First-principles data

We ran PBE0-D3(BJ)/SMD//B3LYP-D4 on Sc-N bond breaking by OH⁻(aq) in ScN modeled as a ScF2(H2O)-NHSc(OH)2(H2O) cluster (1 M etchant, +3 explicit H2O, hydrolytic cleavage) (remark: this method missed its lab check; the change with temperature is unreliable; the metal has fewer neighbors than in many solids, so may react far more easily than its film; the metal may hold too few waters; ωB97M-V's barriers on metals are below measured ones; forms with a further bridge, which can be much lower, were left out) and found that its log10 of the Eyring rate constant per bond (s⁻¹) at 80 °C and 1 M etchant is 5.6.
When a C atom (in C8H20N2OTa; bonded to 2 H, N and C; C-N 1.46 Å, C-C 1.52 Å) of the adsorbed product of the step O-Ta(NtBu)(NEt2)2* + H2O → O-Ta(NtBu)(NEt2)(OH)* + HNEt2 (earlier: Ta(NtBu)(NEt2)3 binds at O-H and loses NEt2 as HNEt2) on am-Ta2O5 with a surface OH concentration of 4.7 per nm² (adsorbed at a surface density of 0.79 × 10¹⁴ per cm²) is calculated with HSE06 ΔSCF on r²SCAN+rVV10 geometries (remark: its lab check passed, but had no case like this; one small patch, and a learned potential made the glass; the surface is metastable, as it has a lower form; the product may have lower forms), the EB(C 1s) (adsorbate-free surface E_vac = 0, calibrated to one experimental line) is 290.14 eV.
When an Au self-adatom at a close-packed step on Au(100) is calculated with transition-state theory on PBEsol with r²SCAN+rVV10's prefactor (remark: the same calculation in r2SCAN+rVV10 missed its lab check on barriers; the prefactor is assumed, and may be tenfold off), the exchange rate per path for step descent at 25 °C is 78 s⁻¹, the exchange rate per path for step descent at 100 °C is 9900 s⁻¹, the exchange rate per path for step descent at 250 °C is 2.4e+06 s⁻¹ and the exchange rate per path for step descent at 400 °C is 5.2e+07 s⁻¹.
We ran harmonic transition-state theory on optB88-vdW//rev-vdW-DF2 on the elementary step N2H4* → NH2NH* + H* on CH2CHCH2-covered Mo(321) with 2.7 preadsorbed CH2CHCH2 per nm² (1.11 nm² surface supercell) (remark: the same calculation in rev-vdW-DF2 missed its lab check on clean surfaces' barriers) and found that its log10(k_rev/s⁻¹) at 300 °C, per site at unit coverages is 1.2.
We ran r²SCAN+rVV10 on the band of the bend of OH bonded to two Hf and Mo (the higher in wavenumber of 2 such; one mode per cell) at the reacting site after the step N-H* + MoO2Cl2 → N-MoO2Cl* + HCl on aminated monoclinic HfO2(001) with 3.8 bridging NH2 and 3.8 bridging OH per square nanometre (1.1 nm² supercell) (remark: such values missed their lab check in r2SCAN+rVV10; the product may have lower forms) and found that its harmonic frequency is 952 1/cm and its harmonic freq. (deuterated, H → D) is 708 1/cm.
We ran r²SCAN on a Ga atom (neighbours O at 1.83, 1.86 and 1.88 Å; H at 1.56 Å; nearest metal Ga at 2.93 Å; 1.56 Å from the defect) at an O vacancy holding one H (charge -1; as H on metal; the missing O was bonded to 1 In, 2 Ga and 1 Zn; nearest metals Ga at 1.5 Å, Zn at 1.7 Å, In at 2.4 Å, Ga at 2.5 Å and Ga at 2.9 Å) in InGaZnO4 in the amorphous phase (remark: not checked against measurements; a learned potential made the glass; it may ionize in a larger cell; metals trap two of the electrons, and in HSE06 such forms are almost never as stable as charge +1; without the cell's charged background, about 0.2 eV higher per unit of positive charge; with the core hole its sign may differ) and found that its initial-state gallium 1s core-electron binding energy minus its mean value in the film without defects is -0.44 eV and its change in the atom's initial-state Ga 1s binding energy on introducing the defect is -0.59 eV.
We ran HSE on a lanthanum substitutional on niobium in B-Nb2O5 in C2/c (remark: this charge state isn't settled) and found that its nearest-neighbor La-O distance (charge state +4) is 2.27 Å and its displacement of La from the lattice site in charge state +4 is 0.80 Å.
We ran DD-r²SCAN on a nitrogen substitutional on oxygen in Mg1 O1 in Fm-3m (net magnetization 2 μB (q = +1), 1 μB (q = 0)) (remark: such values missed their lab check) and found that its E_rel (q = +1, from the q = 0 geometry) is 1.28 eV, its SHR in charge state +1, from the geometry of charge state 0 is 19, its ħΩ (charge +1, +1/0 configuration coordinate) is 59 meV, its E_rel (q = 0, from the q = +1 geometry) is 1.38 eV, its SHR in charge state 0, from the geometry of charge state +1 is 20 and its ħΩ (charge 0, +1/0 configuration coordinate) is 62 meV.